Computed values

According to PBEsol, Sb substituting for Al in Pt3Al [I4/mcm] (1 in 8) (remark: doubtful) has a substitution energy of 1.90 eV.

According to r²SCAN+rVV10, Ag(Ru) in MgLaRu2Ge2 [P4mm, tetragonal] (substitution level 1/8) has a substitution energy of 1.58 eV.

According to r2SCAN, Ni(Pt) in Ba2PtZn3Ga4 [P-4m2, tetragonal] (substitution level 1/4) has a substitution energy of 1.42 eV.

According to r²SCAN+rVV10, As(Se) in WSeTe [Pmmn, orthorhombic] (substitution level 1/8) has a substitution energy of 1.41 eV.

At the LDA level, Co(Cu) (6-fold site) in CaCu4P2 [R-3m, rhombohedral] (substitution level 1/16) (remark: doubtful: it includes the strain energy of another functional's geometry) shows a substitution energy of 0.16 eV.

At the PBEsol level, Br(Se) in KLi2SbSe4 [I-42m, tetragonal] (substitution level 1/16) shows a substitution energy of -0.46 eV.

At the BLYP level, Zn substituting for Ag in AgHg2AlS4 [I-42m] (1 in 5) shows a substitution energy of -0.36 eV.

According to r²SCAN+rVV10, Be(Si) in beta-cristobalite SiO2 [I-42d, tetragonal] (substitution level 1/16) has a substitution energy of 6.67 eV.

According to PET-MAD-S 1.6 (machine-learned potential), Pb(Sn) in ordered Sn0.2Ge0.4Si0.4 [P-1, triclinic] (substitution level 1/6) has a substitution energy of 0.55 eV.

At the optB88-vdW level, Sn(As) in Bi4As2Se3 [P-3m1, trigonal] (substitution level 1/8) (remark: doubtful: it includes the strain energy of another functional's geometry) shows a substitution energy of 1.02 eV.

At the MS0 level, P(Ge) in Ca2GaGeAs [P2_1/m, monoclinic] (substitution level 1/6) (remark: doubtful: it includes the strain energy of another functional's geometry) shows a substitution energy of -0.42 eV.

At the SevenNet-l3i5 (machine-learned potential) level, Ga(In) (site 4 of 4) in In4AlAsSb4 [P1, triclinic] (substitution level 1/12) shows a substitution energy of -0.10 eV.

At the HSE06 level, Ti(Sn) in RuSn2 [I4/mcm, tetragonal] (substitution level 1/16) shows a substitution energy of -0.63 eV.

According to r2SCAN, Zn(Cu) in Ba2CuO3 [Immm, orthorhombic] (substitution level 1/5) has a substitution energy of -0.82 eV.

According to MS0, Au substituting for Zn (site 2 of 5) in Ca2NiZn7 [C222] (1 in 21) (remark: doubtful: it includes the strain energy of another functional's geometry) has a substitution energy of -0.63 eV.

According to r2SCAN, S(C) in V3C [Cmcm, orthorhombic] (substitution level 1/6) has a substitution energy of -0.58 eV.